First-principles data

am-InGaZnO₄, O atom (bonded to 1 In and 2 Ga; 3.57 Å from the defect) at interstitial H (charge -1; as a hydroxyl; nearest metals Zn at 2.4 Å, Ga at 2.5 Å, Ga at 2.5 Å, In at 2.7 Å and Zn at 3.2 Å); HSE06 on r2SCAN geometries (remark: such values missed their lab check; a learned potential made the glass; metals trap two of the electrons, and in HSE06 such forms are almost never as stable as charge +1; includes a lasting rearrangement of the glass); ¹⁷O quadrupole coupling constant (C_Q) 4.26 MHz
iridium (Ir) (Fm-3m), Mg_{Ir}; RPBE + defect scattering theory (remark: spin-orbit coupling would change it); Δρ0/c in the dilute limit 3.84 μΩ cm per at.%
the reaction Mo(cyclo[CCHCHCHCHCH])(C6H6)* → Mo(C6H6)* + cyclo[CCHCHCHCHCH]* on Mo(111); harmonic transition-state theory on RPBE//rev-vdW-DF2; log10(k1/s⁻¹), forward step, T = 200 °C 9.1; log10(k1/s⁻¹), forward step, T = 300 °C 9.7; log10(k1/s⁻¹), forward step, T = 400 °C 10.1; base-10 logarithm of the per-site reverse rate constant in s⁻¹ at 300 °C and unit coverages 4.7
c-boron nitride, Feᵢ, q = +2; PBEsol (partly with r2SCAN force constants) + T-matrix (remark: not checked against measurements; the defect's scattering is probably a little low; a weak resonance can come from the cell's size; from a small supercell, whose images affect the defect strongly; rough, as an atom is too loosely held to be harmonic); resonance frequency for phonon scattering 2.0 THz
RhAl(110)/TiN(111)/RhAl(110) sandwich with CsCl-type RhAl and 7 atomic planes of Ti-terminated rock-salt TiN, layers given from bottom to top, coincidence supercell of 6:10:6 surface cells, strain ≤ 1.7%, close-packed directions rotated by 19° then 19° from one crystal to the next; r2SCAN (remark: an idealized interface); net charge per unit area of the bottom RhAl from Bader analysis -5.5 e/nm²; Q_Bader/A of the TiN 11.0 e/nm²; Q_Bader/A of the upper RhAl -5.5 e/nm²
pristine TiN(100), reaction [C2H6N]* + Mo(PhEt)2 → [C2H6N]Mo(PhEt)* + PhEt (Mo(PhEt)2 = bis(ethylbenzene)molybdenum) at a full inhibitor layer of bis(dimethylamino)dimethylsilane (bound by SiMe2(NMe2)2 → SiC4H12N* + C2H6N*; 1.1 per nm²), less one molecule per cell,, at a gas pressure of 10 Pa, in a 1.78 nm² simulation cell; transition-state theory on r2SCAN+rVV10 (remark: not checked against measurements; from a constrained structure, not a true saddle; its electronic state is in doubt; the true top may be higher; with estimated vibrations); log10 of the attempt frequency for reaction from the adsorbed state in s⁻¹ at 250 °C 13.1; common logarithm of the forward reaction rate coefficient (per second, from the adsorbed state) at 250 °C -8.1
a-Al₂O₃ (7.2 OH/nm²), inhibitor layer of 1,2-ethanedithiol (bound by ethanedithiol + OH* → C2H5S2* + H2O), 0.9 molecules per nm² in a 1.11 nm² surface cell; r2SCAN+rVV10 (remark: one patch of a glass that a learned potential made; the slab has a lower form); highest occupied state of the slab referenced to the vacuum level -5.55 eV; E_LUMO of the slab relative to E_vac -1.95 eV
ScNi2Si2 (I4/mmm); r2SCAN (remark: not checked against measurements); ħ²ω_p² (Drude, E ∥ a) 19.7 eV²; c-axis Drude plasma energy squared 39.2 eV²
Si(100)-(2×1), with one Cl on each dimer atom, etch step (*Si)2(*SiCl)Si• + C2F6(g) → (*Si)2(*SiCl)SiF + CF3(CF2)(g) (the dangling bond taking F from C2F6), 1.18 nm² cell; HSE06-D3(BJ)//r2SCAN+rVV10 with a ωB97M-V cluster correction (remark: r2SCAN+rVV10 missed its lab check on barriers; semilocal DFT tends to lower or remove radicals' barriers); activation energy Ea, referenced to the adsorbed state 1.38 eV; saddle-point energy relative to the separated reactants 1.20 eV; backward barrier from the adsorbed product state 1.77 eV; largest cumulative energy rise from any state to a later one on the reaction and desorption pathway 1.38 eV
reaction YCl₃(C₂H₄)(g) + e⁻ → YCl₂(C₂H₄)⁻(g) + Cl(g); B2GP-PLYP-D3(BJ)//ωB97X-D3(BJ) (remark: not checked against measurements); 0 K thermochemical limit for the reaction 3.09 eV
(2×1)-reconstructed Si₀.₅Ge₀.₅(100) surface with each dimer atom terminated by one chlorine atom, etch step (*Ge)SiCl3 → *GeCl + SiCl2(g) (SiCl2 leaving; once the site has reacted with 2 HCl), initial-state bond distances at the Si site: 2.03, 2.03 and 2.04 Å to Cl, 2.43 Å to Ge, with two of these bonds (2.03, 2.43 Å) breaking, surface cell of 1.22 nm²; transition-state theory on RPBE//r2SCAN+rVV10 (remark: r2SCAN+rVV10 missed its lab check on barriers; includes the strain of a crowded layer; one random arrangement of the alloy); barrier-crossing rate constant at 25 °C, expressed as log10(k/s⁻¹) -10.1; barrier-crossing rate constant at 250 °C, expressed as log10(k/s⁻¹) 0.1; barrier-crossing rate constant at 600 °C, expressed as log10(k/s⁻¹) 5.6
hydroxylated monoclinic HfO2(-111), with 2.3 terminal OH and 2.3 bridging OH per nm², band of the skeletal bend at C bonded to Mo and O (mixed with the skeletal bend at Mo bonded to five C and O; the 2nd highest in wavenumber of 3 such; one mode per cell) at the reacting site after the step Mo(CO)6 → Mo(CO)5* + CO, 1.3 nm² cell; PBEsol (remark: such values missed their lab check in r2SCAN+rVV10; the product may have lower forms); harmonic frequency 460 cm-1